Simulation summary

K8Ag8Bi7AlCl40(112) surface (#2) / r2SCAN / surface formation energy 0.1 J/m^2